Calculated properties

Crystal & Space group & System & Method & Remark & Surface formation energy [J m⁻²] \\
\hline
WC-type tantalum(III) nitride & - & (112̄0) face, 8.9 Å thin film & LDA & doubtful: it includes the strain energy of another functional's geometry & 3.58 \\
ordered Sc₀.₅Al₀.₅N & Pmmn & (010) face, 4.4 Å thin film & LDA & doubtful: it includes the strain energy of another functional's geometry & 1.35 \\
MnP-type NiSi & Pnma & (001) surface, 13.8 Å film & GGA-PBE & doubtful: it includes the strain energy of another functional's geometry & 1.89 \\
ReSTe & F4̄3m & (001) face, 15.0 Å thin film & GGA-PBE & doubtful: it includes the strain energy of another functional's geometry & 0.49 \\